Computed values

crystal, space group, theory, result
cubic LiTiRhSn, F-43m, r2SCAN meta-GGA, heat of formation -0.72 eV/atom
tetragonal AuAlO2, I-4m2, HSE06 hybrid DFT, calculated Eg 2.16 eV